First-principles data

Compound, Space group, System, Theory, Remark, Work function [eV]
HfZrC2, R-3m, "(10-10) surface, 4.7 Å thick", PBE, -, 3.49
HfSSe, -, "I substituting for S in a sheet, 8.33% I", RPBE, doubtful, 4.72
NiBi2, C2/m, "(0 0 1) surface, 5.5 Å thick", PBE, -, 3.98
CoNiGe2, Pmc21, "(010) surface, 11.9 Å film", PBE, -, 4.39
SrRu2As2, I4/mmm, "(100) surface, 6.2 Å film", r²SCAN+SOC, -, 3.92
ZrSiC2, R3m, "(11-20) surface, 4.9 Å thick", LDA, -, 3.84
Pt3Se4Te2, P3m1, "2D sheet, 1 ML", LDA, doubtful, 5.02
NiCuSb2, P-3m1, "(10-10) surface, 14.0 Å thick", AM05, -, 4.33
ZrTiN2, P4/mmm, "(110) surface, 4.4 Å film", vdW-DF, -, 1.88
NiFe, C2/m, "(1 0 0) surface, 16.2 Å thick", PBE, -, 4.88
NbP, I41md, "(1 1 0) surface, 7.1 Å thick", PBEsol, -, 4.05
CoCu, P2/m, "(0 0 1) surface, 6.1 Å thick", r2SCAN, -, 4.82